NbO$_{10}$Ta$_{2}$V in Amm2 / DFT-PBE (remark: doubtful: the cell and its end members may not have kept one structure) / ΔE$_{mix}$ vs. Amm2 Ta$_{3}$NbO$_{10}$ and Amm2 V$_{3}$NbO$_{10}$ 18.10 meV/atom